transition-state theory on r²SCAN+rVV10 run on single magnesium adatom at the B-type step edge, with its triangular microfacet, on silver (111) (remark: this method missed its lab check on barriers) finished: step-down hop rate per path at 25 °C = 7.8e+06 s⁻¹, step-down hop rate per path at 100 °C = 1e+08 s⁻¹, step-down hop rate per path at 250 °C = 1.9e+09 s⁻¹, step-down hop rate per path at 400 °C = 9.5e+09 s⁻¹
transition-state theory on RPBE with PBEsol's prefactor run on single titanium adatom at the B-type step edge, with its triangular microfacet, on rhodium (111) (remark: the same calculation in r2SCAN+rVV10 missed its lab check on barriers) finished: step-down hop rate per path at 25 °C = 0.47 s⁻¹, step-down hop rate per path at 100 °C = 170 s⁻¹, step-down hop rate per path at 250 °C = 140000 s⁻¹, step-down hop rate per path at 400 °C = 6e+06 s⁻¹